Simulation summary

1T-HfSe₂, temperature: 300, doping: 20 by scattering in proportion to the density of states in r²SCAN with spin-orbit coupling => thermoelectric power for 10²⁰ electrons/cm³ at 300 K assuming a relaxation time inversely proportional to the density of states -135 μV/K, thermoelectric power for 10²⁰ holes/cm³ at 300 K in the DOS scattering model 66 μV/K